DFT results

Li2TaNbO6 in No. 146 by LDA -> theoretical widest band gap in the vicinity of the Fermi level 3.382 eV, theoretical gap between the highest occupied and lowest unoccupied levels 3.382 eV
Pb3ZrHf2O9 in Cm by PBEsol (remark: doubtful) -> cell parameter a 10.26 angstrom
CsRbSnI6 in F-43m by LDA -> formation energy per atom -1.53 eV/atom
Si9C(100) surface in No. 44, thickness t = 3.7 Å by LDA -> EA 4.55 eV
Si5C in No. 119 by LDA (remark: doubtful: it includes the strain energy of another functional's geometry) -> formation energy per atom 0.23 eV/atom
Ru2P(111) surface in No. 225, thickness t = 12.7 Å by r²SCAN -> E_vac − E_F 4.73 eV
Sn3C2Ge(11-20) surface in No. 156, thickness t = 7.6 Å by LDA (remark: doubtful: it includes the strain energy of another functional's geometry) -> surface energy per unit area 0.98 J m⁻²
GaScN2 in No. 160 by r²SCAN (remark: doubtful: it includes the strain energy of another functional's geometry) -> formation energy per atom -1.18 eV/atom